Computed values

Yb₂Cr₂C₃ (C2/m), (100) surface, terminated by a half layer of C, with Yb beneath by r2SCAN meta-GGA -> Δz of surface C (positive away from the slab center) -0.20 Å
Ca₃AlO (Pm3̄m), (110) surface, terminated by a half layer of Ca, with CaAlO beneath by r2SCAN meta-GGA -> Δz of surface Ca (positive away from the slab center) -0.33 Å
Ca₃Zn (Cmcm), (010) surface, Ca-terminated, with 2 Ca beneath by r2SCAN meta-GGA -> Δz of surface Ca (positive away from the slab center) -0.13 Å
Ba2Cu(PO4)2 (C2/m), (100) surface, ending in half a plane of Cu over O by r2SCAN meta-GGA -> Δz of surface Cu (positive away from the slab center) -0.81 Å
InV₂O₅ (Cmcm), (001) surface, terminated by a half layer of InO, with O beneath by r2SCAN meta-GGA -> Δz of surface In (positive away from the slab center) 0.52 Å, Δz of surface O (positive away from the slab center) -0.43 Å
LaP7 (P21/c), (011) surface, ending in half a plane of P over 2 P and LaP2 by r2SCAN meta-GGA -> Δz of surface P (positive away from the slab center) -0.44 Å
tetragonal PdS, (121) surface, S-terminated, with S and Pd beneath by r2SCAN meta-GGA -> Δz of surface S (positive away from the slab center) -0.09 Å
melilite-type Sr₂ZnGe₂OS₆, (201) surface, S-terminated, with S beneath by r2SCAN meta-GGA -> Δz of surface S (positive away from the slab center) -0.11 Å
ErNiB₄ (Pbam), (100) surface, B-terminated, with B, ErNiB, B, B, ErNiB, B, B, B and B beneath by r2SCAN meta-GGA -> Δz of surface B (positive away from the slab center) -0.28 Å
La₂IrAgZn (P2₁/m), (101̄) surface, LaAg-terminated, with La beneath by r2SCAN meta-GGA -> Δz of surface La (positive away from the slab center) 0.01 Å, Δz of surface Ag (positive away from the slab center) -0.26 Å
SrCuV2O7 (Pnma), (100) surface, ending in O over O and V by r2SCAN meta-GGA -> Δz of surface O (positive away from the slab center) -0.12 Å
YbHgPb (P63/mmc), (10-10) surface, ending in HgPb over 2 Yb by r2SCAN meta-GGA -> Δz of surface Hg (positive away from the slab center) 0.18 Å, Δz of surface Pb (positive away from the slab center) 0.10 Å
Ru₄Al₃B₂ (P4/mmm), (100) surface, terminated by a half layer of Ru₂Al, with Al beneath by r2SCAN meta-GGA -> Δz of surface Ru (positive away from the slab center) -0.19 Å, Δz of surface Al (positive away from the slab center) 0.05 Å
Y₄AuTe₃ (Cmmm), (201) surface, Y-terminated, with Y₂AuTe₃ beneath by r²SCAN+rVV10 -> Δz of surface Y (positive away from the slab center) -0.32 Å
ZrNbC₂ (R3̄m), (101̄1) surface, terminated by a half layer of Zr, with C beneath by r2SCAN meta-GGA -> Δz of surface Zr (positive away from the slab center) -0.10 Å
Zr₂CoP (P2₁/m), (101̄) surface, terminated by 2 Zr, with CoP beneath by r2SCAN meta-GGA -> Δz of surface Zr (positive away from the slab center) -0.10 Å
KPrF₄ (Pnma), (100) surface, terminated by a half layer of F, with 2 F and F beneath by r2SCAN meta-GGA -> Δz of surface F (positive away from the slab center) -0.16 Å
beta-AgCuPO₄, (001) surface, Cu-terminated, with 2 O beneath by r2SCAN meta-GGA -> Δz of surface Cu (positive away from the slab center) -0.72 Å
Ga3O3(PO4) (R3m), (11-20) surface, ending in GaO over O by r2SCAN meta-GGA -> Δz of surface O (positive away from the slab center) 0.13 Å, Δz of surface Ga (positive away from the slab center) -0.39 Å
delafossite LaCuO₂ (R3̄m), (011̄2) surface, O-terminated, with LaCu beneath by r2SCAN meta-GGA -> Δz of surface O (positive away from the slab center) -0.21 Å
Ta12O29 (C2/m), (001) surface, ending in 2 O over O, 2 O and 3 Ta by r2SCAN meta-GGA -> Δz of surface O (positive away from the slab center) -0.12 Å
lacunar spinel GaTa₄Se₈, (110) surface, terminated by 2 Se, with Ta beneath by r2SCAN meta-GGA -> Δz of surface Se (positive away from the slab center) 0.04 Å
Cs₂Al₂O(PO₄)₂ (P1̄), (11̄1) surface, O-terminated, with O and AlO beneath by r2SCAN meta-GGA -> Δz of surface O (positive away from the slab center) -1.04 Å
Na₂Pd(NO₃)₄ (P2₁/c), (100) surface, O-terminated, with O and N beneath by r2SCAN meta-GGA -> Δz of surface O (positive away from the slab center) 0.02 Å
GdCu₄In (F4̄3m), (110) surface, terminated by a half layer of Cu, with GdCu₂In beneath by r2SCAN meta-GGA -> Δz of surface Cu (positive away from the slab center) -0.33 Å
SrCaZnSbAs (Cmc21), (010) surface, ending in Sr over As by r²SCAN+rVV10 -> Δz of surface Sr (positive away from the slab center) -0.32 Å
BaFe₂(P₂O₇)F₂ (Pmmn), (021) surface, terminated by O (out of OF), with 2 O, F (out of OF) and P beneath by r²SCAN+U -> Δz of surface O (positive away from the slab center) 0.12 Å
Sr₃WO₆ (P2₁/c), (101̄) surface, O-terminated, with O, O and Sr beneath by r2SCAN meta-GGA -> Δz of surface O (positive away from the slab center) -0.33 Å
CaMg4Au (Pmma), (001) surface, ending in Ca over 2 Mg by r2SCAN meta-GGA -> Δz of surface Ca (positive away from the slab center) -0.17 Å
La₂ScRhO₆ (P2₁/c), (101̄) surface, terminated by 2 O, with O beneath by r2SCAN meta-GGA -> Δz of surface O (positive away from the slab center) -0.27 Å
Nb₂PdSe₆ (C2/m), (401̄) surface, Se-terminated, with Se, Nb, Se and Pd beneath by r²SCAN+rVV10 -> Δz of surface Se (positive away from the slab center) -0.76 Å
Y2Ru2Si2C (C2/m), (100) surface, ending in half a plane of C over Y by r2SCAN meta-GGA -> Δz of surface C (positive away from the slab center) -0.34 Å